Simulation summary

Cu2RhO2F (P2/m); r2SCAN; magnetization M 0.00 μ_B/atom
Re₂BrCl₇ (P2/c, monoclinic); r2SCAN+rVV10; maximum local magnetic moment 1.27 Bohr magnetons; magnetization 0.00 T
VMnC (Pna2₁, orthorhombic), double counting: fixed, bands: pbesol, kelvin: 600; PBEsol+DMFT at 600 K with a fixed double counting, paramagnetic; gap in the paramagnetic DMFT spectral function 0.0 eV; mass renormalisation factor within DMFT 2.11; Sommerfeld parameter γ per f.u. in dynamical mean-field theory (DMFT) 14.5 mJ/(mol K²); max. long-lived local moment mz (DMFT, PM phase) 1.10 Bohr magnetons; largest DMFT instantaneous local moment m_inst along the spin quantisation axis 2.28 Bohr magnetons
RhVO4 (Pnc2); SCAN; mass density 6.04 g/cc
BaVAg6 (P21/m); r2SCAN; E_f -0.06 eV/atom
YIn3N4 (Cmc21); r2SCAN; average volume per atom 16.2 Å3/atom
ZnMn₆O₇ (R3, rhombohedral), (145̄0) facet; r2SCAN+U; γ_surf 1.13 J/m²
TiVN₂ (Fd3̄m, cubic); r2SCAN; maximum local magnetic moment 1.40 Bohr magnetons; magnetization 0.00 T; modulus of the electron spin polarization P(EF) 0.00 %; energetic preference for ferromagnetism over the lowest-lying alternative ordering -157 meV per magnetic atom
RuIrSe₄ (Pnma, orthorhombic); r2SCAN; average volume per atom 19.1 Å3/atom
YAuSe₂ (P3m1, trigonal); r2SCAN+rVV10; magnetization M 0.00 μ_B/atom
BaYAuSe₃ (C2/m, monoclinic); HSE06; calculated lowest direct bandgap 2.50 eV; calculated Eg^SOC 2.43 eV
SrScCoRuAg (Pmc21); r2SCAN; E_f 0.02 eV/atom
SrPrEuNbO₆ (P1̄, triclinic); r2SCAN; mass density 6.40 g/cc; energy above the lowest-energy combination of other phases 25 meV atom⁻¹
FeNi₂Ge₃ (Pnma, orthorhombic), (0 0 1) facet; r2SCAN; WF 4.58 eV
Zr₄Ru (I4/m, tetragonal), (1 2 0) facet; r2SCAN; WF 3.59 eV
In₂RuSbO₈ (P2/c, monoclinic); r2SCAN; calculated energy band gap 1.10 eV
DyMn₂Si₂ (I4/mmm, tetragonal); r2SCAN (remark: 4f moments left out); maximum local magnetic moment 2.36 Bohr magnetons; magnetization 0.00 T; modulus of the electron spin polarization P(EF) 0.00 %; energetic preference for ferromagnetism over the lowest-lying alternative ordering -30 meV per magnetic atom; vs experiment: saturation moment per atom = 1.31 μB (ThCr2Si2 type, powder, 4.2 K, at 20 kOe, Faraday method)
IrV₂O₅ (Cc, monoclinic); r2SCAN+U; maximum local magnetic moment 1.42 Bohr magnetons; magnetization 0.42 T; energetic preference for ferromagnetism over the lowest-lying alternative ordering 11 meV per magnetic atom
Cu₂HgRuSe₄ (P2₁, monoclinic); r2SCAN+rVV10; mass density 8.03 g/cc; energy above the lowest-energy combination of other phases 72 meV atom⁻¹; cohesion energy 3.57 eV/atom; density of states at the Fermi energy 0.18 per eV per atom
NiSiSb (P2₁/c, monoclinic); r2SCAN; bulk modulus B 116 GPa
Zr₄TaB₂ (Cmc2₁, orthorhombic); r2SCAN; magnetization M 0.00 μ_B/atom
PdZrO3 (P-1); r2SCAN; average volume per atom 12.0 Å3/atom
Bi2ZrO6 (P312); G₀W₀@r2SCAN (with r2SCAN's spin-orbit coupling added); calculated lowest direct energy gap at the G0W0 level including spin–orbit interaction 2.26 eV; calculated difference between the direct and fundamental band gaps (G0W0+SOC) 0.28 eV
Ba₂Sc₂Se₅ (Pnma, orthorhombic); r2SCAN; mass density 4.77 g/cc; energy above the lowest-energy combination of other phases 80 meV atom⁻¹; cohesion energy 4.86 eV/atom
LuScVFe₃ (R3m, rhombohedral); r2SCAN; magnetization M 0.45 μ_B/atom
Mn₃Pd (R3̄m, rhombohedral); r2SCAN; E_f -0.25 eV/atom
Li₂Nb₃O₃ (Cm, monoclinic); r2SCAN; E_f -1.93 eV/atom
Co2Fe4O9 (P-3c1); r2SCAN; magnetization M 0.00 μ_B/atom
AgIn2AsS2 (I-4m2); AFQMC on cohesion (against r2SCAN+rVV10); auxiliary-field quantum Monte Carlo correction to the cohesive energy -0.10 eV/atom
YCuZrS₄ (Imma, orthorhombic); r2SCAN; average volume per atom 21.7 Å3/atom
Zr₂FeNi (Pmma, orthorhombic), double counting: fixed, bands: pbesol, kelvin: 600; PBEsol+DMFT at 600 K with a fixed double counting; share of the density of states projected onto magnetic ions at the poorer gap edge in dynamical mean-field theory (0 if there is no gap or a wide band sets it) 0.00 %
Mg2PdF6 (P-31m); r2SCAN; maximum local magnetic moment 1.47 Bohr magnetons; magnetization 0.00 T; energetic preference for ferromagnetism over the lowest-lying alternative ordering -6 meV per magnetic atom